Within ωB97M-V//ωB97X-D3(BJ), the product complex of the gas-phase ligand exchange Rh(Me-amd)(CO)2 + GeH4 → RhH(CO)2 + GeH3N(C(CH3)(NCH3))(CH3) (singlet; Me-amd: N,N'-dimethylacetamidinate) (remark: not checked against measurements) is found to have an enthalpy change from the free reactants at 298 K of -8.1 kJ/mol.

Within HSE06 on r²SCAN geometries, an O atom (bonded to 3 Ga; 2.51 Å from the defect) at an O vacancy with one H 2.8 Å away (charge -1; as H on metal; the missing O was bonded to 2 Ga and 1 Zn; the metals nearest to the vacant site are Ga at 1.5 Å, Ga at 1.5 Å, Zn at 2.6 Å, Ga at 3.5 Å and Zn at 3.5 Å) in non-crystalline Ga-Zn oxide of metal composition Ga:Zn = 2:1 (remark: such values missed their lab check; a learned potential made the glass; metals trap two of the electrons) is found to have a ¹⁷O quadrupolar coupling constant C_Q of 5.06 MHz.

Within r²SCAN+rVV10 on rescaled rev-vdW-DF2 geometries, inward transport of oxygen atoms at the (111)-oriented palladium surface (most weakly bound O adatom at a coverage of 10.1 atoms/nm² (6 per cell), the rest remaining adsorbed, from its most stable surface site to its most stable subsurface site within 2.15 Å of the surface) (remark: not checked against measurements; the highest saddle may be that of a move along the surface; the saddle leads to a state with another adatom moved) is found to have an overall activation energy (no ZPE) of 0.79 eV.

Within LC-ωPBE-D3(BJ)/SMD//B3LYP-D4, the wet-etch step in which HBr in water breaks the Cd-Se bond of the CdSe cluster model Cd(OH)(H2O)2-SeH (explicit solvation by 3 extra waters, 1 molar etchant in preassociated form, bond from metal to entering group formed first) (remark: this method missed its lab check; the change with temperature is unreliable; the metal has fewer neighbors than in many solids, so may react far more easily than its film; the metal may hold too few waters; ωB97M-V's barriers on metals are below measured ones) is found to have a log10 of the pseudo-first-order Eyring rate constant per bond in s⁻¹ at 80 °C and 1 mol/L preassociated etchant of 5.4.

Within rev-vdW-DF2 on r²SCAN+rVV10 geometries, one H atom on free-standing graphene with a six-atom hole (one ring) whose 6 rim atoms each carry one H (at the transition state for passing through) (remark: changing places with one of the sheet's atoms may be far easier; changing places with one of the sheet's atoms is probably far easier) is found to have a net spin moment of 0.92 μ_B.

CN adsorbed on the Si-terminated HfSi(210) surface (b < c < a) was studied in optB88-vdW//rev-vdW-DF2 (remark: the same calculation in rev-vdW-DF2 missed its lab check), where its formation energy (gas-phase references: CH4, NH3, H2) equals 1.75 eV.

Within rev-vdW-DF2, the reaction of 5 Mo(CO)6, 3 SiHCl3 and 3 H2, all gaseous, to give solid Mo5Si3 plus 30 CO and 9 HCl in the gas phase (remark: this method missed its lab check, putting depositions too far uphill) is found to have an electronic energy of reaction of 28.99 eV, a reaction Gibbs energy at 200 °C with all gaseous species at partial pressures of 1 bar of 8.23 eV, a reaction Gibbs energy at 300 °C with all gaseous species at partial pressures of 1 bar of 4.25 eV and a reaction Gibbs energy at 400 °C with all gaseous species at partial pressures of 1 bar of 0.34 eV.

Within DD-PBE0 on HSE06 geometries, the titanium-fluorine pair (Ti_Hf–F_O) in HZO (Pc, No. 7) (polar orthorhombic phase, Hf and Zr in alternate (001) planes, charge 0, spin 1/2, on the O site with 2 Hf and 1 Zr at a mean 2.11 Å, about C1 symmetry, nucleus: Ti with 6 O at 2.02 to 2.43 Å and 1 F at 2.15 Å, part of the defect and with the most spin) (remark: transition-metal guests' couplings missed their lab check; the orbital term is left out, and may be large) is found to have an axial component of the ⁴⁷Ti hyperfine tensor, (A∥ − a_iso)/2 of 17.7 MHz.

Within G0W0@ωB97X-D3(BJ)//ωB97X-D3(BJ), gaseous SiCl2(NH2)2 (name: diaminodichlorosilane) (remark: not checked against measurements) is found to have a binding energy of occupied level 11, counted from the highest, with levels of like energy grouped of 24.9 eV, a binding energy of occupied level 12, counted from the highest, with levels of like energy grouped of 25.4 eV, a binding energy of occupied level 13, counted from the highest, with levels of like energy grouped of 27.2 eV and a binding energy of occupied level 14, counted from the highest, with levels of like energy grouped of 27.8 eV.

A Ga atom (bonded to 5 O; 3.35 Å from the defect) at an O vacancy (charge +2; the missing O was bonded to 1 In and 2 Ga; nearest metals Ga at 2.1 Å, Ga at 2.2 Å, In at 2.9 Å, In at 3.3 Å and Ga at 3.4 Å) in non-crystalline In-Ga oxide of metal composition In:Ga = 1:2 was studied in r²SCAN (remark: not checked against measurements; a learned potential made the glass; without the cell's charged background, about 0.2 eV higher per unit of positive charge; with the core hole its sign may differ), where its Ga 1s binding energy shift without final-state effects, relative to the Ga average in the defect-free film equals -0.10 eV and its Ga 1s binding energy shift in the initial-state approximation, relative to the same atom without the defect equals 0.21 eV.

Indium-site sodium (Na_In) in bixbyite indium oxide (6-fold O-coordinated In site, mean distance 2.18 Å, total magnetic moment 1 μB for q = -1 and 0 μB for q = -2) was studied in HSE06 (remark: one charge is never the lowest (negative U); such energies were too low in their lab check), where its vertical optical emission energy, conduction band to defect, charge -1 before capture equals 0.28 eV.

the gas-phase conversion of SiHF3 to SiH2F2 via protonolysis by H2 with release of HF was studied in transition-state theory with Eckart tunneling on CCSD(T)//ωB97X-D3(BJ) (remark: the same calculation in ωB97M-V missed its lab check on rates), where its log₁₀ of the rate coefficient in cm³ molecule⁻¹ s⁻¹ at 100 °C in the high-pressure limit equals -49.2, its log₁₀ of the rate coefficient in cm³ molecule⁻¹ s⁻¹ at 200 °C in the high-pressure limit equals -41.2, its log₁₀ of the rate coefficient in cm³ molecule⁻¹ s⁻¹ at 300 °C in the high-pressure limit equals -36.0 and its log₁₀ of the rate coefficient in cm³ molecule⁻¹ s⁻¹ at 400 °C in the high-pressure limit equals -32.3.

Within HISS, a normal Al-O bond in the near-interface region of Al2O3 on Si(001) (1.8 Å into the amorphous Al2O3 from interface 1, the upper (001) face of Si against Al2O3, total charge 0, reaction: Al-O + H2O → Al-OH + H-O) (remark: one path at one site in one model; an end point may not be fully relaxed; more than one step, with one saddle converged; not checked against measurements) is found to have a reverse energy barrier of 0.82 eV.

heavily doped InAs (F-43m) with 1.56% substitution of In by B ([B] = 2.8×10²⁰ cm⁻³) (neutral dopant in a periodic supercell, lattice parameters fixed at undoped r2SCAN+rVV10 values, -43m site symmetry) was studied in r²SCAN (remark: not checked against measurements), where its mean nearest-neighbour distance of boron equals 2.190 angstrom, its magnitude of the B off-centring from the lattice site equals 0.00 angstrom and its average bond length of the replaced host atom before doping equals 2.634 angstrom.

The zirconium-aluminum pair (Zr_Hf–Al_Hf) in monoclinic hafnium oxide (charge 0, spin 1/2, about C1 symmetry, nucleus: O with 1 Al at 2.12 Å and 2 Hf at 2.29 Å, with the most spin) was studied in HSE06 (remark: a lower, rearranged state exists), where its ¹⁷O Fermi contact term equals -49.8 MHz, its uniaxial hyperfine constant b of the oxygen-17 nucleus (A∥ = a + 2b) equals -128 MHz, its ¹⁷O NQCC equals -14.4 MHz, its quadrupole asymmetry parameter equals 0.24, its Voronoi spin population of the atom equals 0.878 electrons and its s-orbital spin population in the atom's PAW sphere equals 0.013 electrons.

Within rev-vdW-DF2, Hf(CpH)Cl adsorbed on Hf/N-terminated HfN(100) is found to have a d_min(Hf–N), adsorbate Hf to surface N of 2.13 angstrom, a minimum Hf-Hf bond length between adsorbate and surface of 3.10 angstrom, a d_min(C–Hf), adsorbate C to surface Hf of 2.47 angstrom, a d_min(Cl–Hf), adsorbate Cl to surface Hf of 2.65 angstrom, a maximum Hf–C bond distance in the adsorbate of 2.48 angstrom and a d_max(C-C) within the adsorbate of 1.54 angstrom.